First-principles data

* hexagonal Ni$_{2}$AsBi in P$\bar{6}$m2: DFT-PBEsol lowest optical phonon at the zone centre (negative if imaginary) 118.3 cm⁻¹
* trigonal MnFeNi in P3m1: DFT-PBEsol lowest optical phonon at the zone centre (negative if imaginary) 123.2 cm⁻¹
* trigonal RhAsI in P3m1: PBE+D3(BJ) lowest optical phonon at the zone centre (negative if imaginary) 98.22 cm⁻¹
* trigonal zinc silicon nitride (ZnSiN$_{2}$) in P3m1: MACE-MPA-0 (machine-learned potential) lowest optical phonon at the zone centre (negative if imaginary) 162.0 cm⁻¹